Relaxed structures from a DFT study of Si at the coincidence interface of Rh(111) with O-terminated α-quartz SiO2(0001)

They can include metastable forms and reference structures, such as a clean host or a free molecule. Learned potentials proposed many of the starting structures, and made any amorphous part.

A periodic cell (O48Rh91Si21), relaxed in r2SCAN with the first 25 atoms held:
160
Lattice="9.4058 2.3273 0 -6.7184 6.982 0 1.2485 0.1723 25.9086" pbc="T T T"
Si 6.759 2.801 22.11
Si -1.368 5.138 22.058
Si 3.538 5.823 22.062
Si 2.086 1.313 22.208
O 3.373 4.377 22.746
O -1.417 3.805 22.944
O 6.399 4.162 22.872
O -1.533 6.417 23.088
O -4.511 6.906 23.083
O 6.554 1.607 23.213
O 1.36 2.375 23.244
O 3.611 6.901 23.314
Rh -2.983 6.443 24.559
Rh 3.714 4.147 24.734
Rh -0.254 1.803 24.829
Rh 5.121 1.808 24.815
Rh 1.062 4.144 24.845
Rh 6.403 4.155 24.824
Rh -0.327 6.392 24.82
Rh 5.032 6.444 24.834
Rh 1.053 8.769 24.837
Rh 3.719 8.832 24.817
Rh 2.431 1.874 24.937
Rh -1.655 4.065 24.865
Rh 2.333 6.461 24.858
Rh 2.52 0.858 1.036
Rh 3.836 3.19 1.029
Rh 6.531 3.203 1.031
Rh -2.909 5.512 1.047
Rh -0.207 5.506 1.026
Rh 5.152 5.519 1.044
Rh 1.166 7.854 1.039
Rh -0.18 0.843 1.1
Rh -1.55 3.189 1.096
Rh 1.169 3.195 1.107
Rh 2.49 5.507 1.105
Rh -1.533 7.826 1.108
Rh 3.856 7.846 1.053
Rh 2.512 2.383 3.246
Rh 7.882 2.379 3.229
Rh -4.213 4.724 3.231
Rh 3.852 4.707 3.243
Rh -5.551 7.038 3.24
Rh -0.182 7.033 3.243
Rh -0.18 2.384 3.259
Rh 5.203 2.38 3.257
Rh -1.532 4.705 3.263
Rh 1.162 4.72 3.258
Rh 6.54 4.705 3.256
Rh -2.855 7.037 3.273
Rh 2.507 7.036 3.279
Rh 6.552 1.606 5.436
Rh -2.863 3.922 5.441
Rh -0.17 3.925 5.44
Rh 2.518 3.922 5.442
Rh 5.203 3.925 5.437
Rh 7.895 3.929 5.446
Rh -4.202 6.252 5.44
Rh -1.511 6.252 5.446
Rh 1.185 6.255 5.444
Rh 3.863 6.251 5.449
Rh 2.522 8.584 5.445
Rh 1.179 1.6 5.45
Rh 3.859 1.6 5.453
Rh -0.161 0.811 7.64
Rh 2.522 0.823 7.64
Rh -1.495 3.128 7.634
Rh 3.869 3.145 7.639
Rh 6.564 3.137 7.638
Rh -2.834 5.463 7.63
Rh -0.145 5.483 7.612
Rh 5.212 5.473 7.629
Rh -1.495 7.8 7.642
Rh 1.197 7.799 7.624
Rh 3.87 7.797 7.645
Rh 1.179 3.147 7.652
Rh 2.526 5.464 7.656
Rh 5.227 2.371 9.791
Rh 7.922 2.364 9.838
Rh -1.48 4.638 9.792
Rh 1.221 4.668 9.827
Rh 3.87 4.69 9.814
Rh 6.554 4.676 9.831
Rh -5.532 7.011 9.801
Rh -2.841 7.014 9.759
Rh -0.108 7.015 9.784
Rh 5.234 7.014 9.774
Rh 2.517 2.346 9.884
Rh -0.151 2.361 9.86
Rh 2.556 7.019 9.909
Rh 3.905 1.559 11.908
Rh 6.589 1.583 11.928
Rh -2.817 3.933 11.935
Rh -4.15 6.246 11.914
Rh -1.485 6.226 11.879
Rh 1.198 1.51 12.043
Rh -0.113 3.928 11.994
Rh 5.215 3.912 11.972
Rh 7.882 3.952 11.977
Rh 1.218 6.234 11.982
Rh 3.945 6.294 12.018
Rh 2.536 8.561 12.042
Rh 2.574 3.887 12.06
O 0.914 4.927 13.617
O 9.901 2.539 13.744
O 5.569 6.197 13.676
O 3.778 3.858 13.811
O 4.652 1.455 13.938
O 7.932 4.307 13.913
Si -1.826 6.808 14.034
Si 8.921 3.376 14.777
O -3.168 6.204 14.751
Si 4.189 2.731 14.885
O -0.478 6.709 14.938
Si 0.796 5.697 15.037
Si -3.459 4.612 15.064
O 2.207 6.384 15.401
O 0.502 1.91 15.727
O 5.472 3.175 15.734
O 3.083 2.037 15.81
O 8.022 2.452 15.776
O -2.095 4.163 15.804
O 4.729 6.658 16.057
O 0.439 4.733 16.275
Si 3.285 6.237 16.609
Si 1.779 1.653 16.675
Si 6.682 2.629 16.667
Si -1.021 4.571 16.949
O 3.281 4.745 17.25
O -4.977 7.11 17.23
O -0.396 8.181 17.289
O -1.455 5.886 17.797
O 2.941 7.286 17.779
O -0.888 3.322 17.927
O 6.816 3.662 17.886
O 1.832 2.605 17.962
Si 3.7 8.569 18.395
Si 2.579 3.928 18.477
Si -0.962 7.272 18.485
Si 7.349 4.909 18.731
O 6.132 5.933 18.971
O 9.23 2.428 19.091
O 4.507 1.022 19.212
O 1.455 4.84 19.156
O 4.775 8.101 19.503
O 3.671 3.49 19.589
O 0.213 7.061 19.58
O 8.05 4.507 20.128
Si 5.67 6.93 20.155
Si 4.351 2.21 20.313
Si 1.033 5.876 20.304
Si 9.043 3.272 20.45
O 5.822 2.632 20.809
O 1.123 1.309 20.921
O -2.471 5.282 20.888
O 2.344 6.361 21.099
O 4.886 6.026 21.218
O 0.087 5.166 21.383
O 3.531 1.694 21.609
O 8.299 2.519 21.661

A slab (O48Rh91Si21), relaxed in r2SCAN with the first 25 atoms held:
160
Lattice="9.4058 2.3273 0 -6.7184 6.982 0 0 0 39.36" pbc="T T F"
Si 6.759 2.801 15.211
Si -1.368 5.138 15.159
Si 3.538 5.823 15.162
Si 2.086 1.313 15.308
O 3.373 4.377 15.846
O -1.417 3.805 16.044
O 6.399 4.162 15.973
O -1.533 6.417 16.189
O -4.511 6.906 16.183
O 1.36 2.375 16.344
O -0.164 8.589 16.314
O 3.611 6.901 16.414
Rh -2.983 6.443 17.659
Rh 3.714 4.147 17.835
Rh -0.254 1.803 17.93
Rh 5.121 1.808 17.916
Rh 1.062 4.144 17.946
Rh 6.403 4.155 17.924
Rh -0.327 6.392 17.92
Rh 5.032 6.444 17.935
Rh -5.687 6.505 17.917
Rh 1.053 8.769 17.938
Rh 2.431 1.874 18.037
Rh -1.655 4.065 17.965
Rh 2.333 6.461 17.959
O -1.01 1.522 6.526
O 3.759 2.57 6.523
O -4.148 4.896 6.541
O 0.38 6.106 6.5
O 3.197 3.741 7.471
O -4.702 6.044 7.52
O -0.065 7.268 7.523
O -1.519 2.644 7.562
Si 0.859 6.035 8.044
Si -0.592 1.413 8.087
Si 4.125 2.561 8.1
Si -3.802 4.829 8.121
O 2.368 6.277 8.492
O 0.895 1.686 8.587
O 5.584 2.907 8.637
O -2.351 5.136 8.696
O 3.455 1.509 9.122
O 8.155 2.641 9.067
O 0.23 5.001 9.107
O 4.897 6.104 9.117
Si 1.969 1.363 9.743
Si 6.69 2.544 9.749
Si 3.394 5.959 9.692
Si -1.22 4.814 9.792
O 3.217 4.477 10.316
O -4.936 6.85 10.319
O -0.269 8.046 10.334
O -1.296 3.297 10.352
O 3.126 7.009 10.894
O 1.786 2.4 10.976
O 6.606 3.579 10.987
O -1.407 5.821 11.043
Si -5.677 6.042 11.512
Si -2.098 2.579 11.569
Si 2.478 3.736 11.56
Si -0.884 7.243 11.599
O -3.244 3.575 12.083
O 1.357 4.684 12.221
O 2.532 9.227 12.167
O -2.123 8.008 12.301
O 3.555 3.381 12.709
O -4.617 5.714 12.672
O 0.301 7.034 12.678
O -1.087 2.245 12.791
Si -3.703 4.544 13.283
Si -0.312 0.957 13.398
Si 4.353 2.175 13.425
Si 1.047 5.782 13.368
O 5.796 2.665 13.923
O 1.147 1.296 13.987
O -2.452 5.267 13.986
O 2.384 6.27 14.118
O 4.922 5.985 14.36
O 0.097 5.159 14.496
O 8.267 2.674 14.642
O 3.553 1.639 14.727
Rh 5.074 3.373 20.046
Rh 7.77 3.383 20.047
Rh 1.03 5.691 20.044
Rh 1.056 1.028 20.119
Rh 3.757 1.04 20.054
Rh -3.014 3.374 20.058
Rh -0.313 3.373 20.117
Rh 2.403 3.378 20.122
Rh -4.315 5.702 20.072
Rh -1.672 5.696 20.06
Rh 3.727 5.69 20.124
Rh -0.296 8.01 20.128
Rh 2.403 8.039 20.059
Rh -1.638 2.573 22.279
Rh 1.047 2.577 22.292
Rh 3.738 2.573 22.259
Rh 6.426 2.576 22.285
Rh 9.104 2.572 22.261
Rh -2.988 4.916 22.252
Rh -0.308 4.898 22.291
Rh 2.388 4.909 22.283
Rh 5.078 4.901 22.267
Rh -4.329 7.229 22.27
Rh -1.629 7.231 22.293
Rh 1.042 7.224 22.274
Rh 3.732 7.228 22.298
Rh -0.297 1.8 24.477
Rh 2.397 1.798 24.478
Rh 5.075 1.799 24.478
Rh -1.65 4.131 24.473
Rh 1.044 4.131 24.479
Rh 3.735 4.122 24.467
Rh 6.418 4.129 24.47
Rh -5.671 6.454 24.475
Rh -2.986 6.453 24.47
Rh -0.299 6.454 24.483
Rh 2.392 6.458 24.477
Rh 5.077 6.453 24.475
Rh 1.042 8.783 24.476
Rh 1.042 1.032 26.675
Rh 3.73 1.026 26.675
Rh -2.984 3.349 26.667
Rh -0.296 3.349 26.686
Rh 2.383 3.362 26.673
Rh 5.073 3.353 26.676
Rh 7.767 3.356 26.678
Rh -4.329 5.679 26.683
Rh -1.636 5.678 26.68
Rh 1.046 5.687 26.679
Rh 3.735 5.681 26.689
Rh -0.294 8.014 26.692
Rh 2.398 8.015 26.673
Rh -1.645 2.583 28.862
Rh 1.053 2.58 28.862
Rh 3.733 2.567 28.854
Rh 6.419 2.571 28.861
Rh 9.108 2.577 28.857
Rh -2.974 4.91 28.853
Rh -0.307 4.914 28.86
Rh 2.387 4.91 28.855
Rh 5.08 4.9 28.856
Rh -4.315 7.238 28.855
Rh -1.643 7.234 28.865
Rh 1.04 7.241 28.857
Rh 3.739 7.236 28.86
Rh -0.296 1.803 31.007
Rh 2.368 1.808 31.009
Rh -1.636 4.113 31.012
Rh 1.054 4.123 31.012
Rh 3.722 4.14 31.012
Rh 6.426 4.143 31.014
Rh 5.072 6.444 31.012
Rh -5.686 6.456 31.011
Rh 2.404 6.463 31.012
Rh 1.06 8.802 31.012
Rh 5.072 1.896 31.069
Rh -3.063 6.409 31.07
Rh -0.215 6.416 31.07
Si -1.639 7.235 32.658
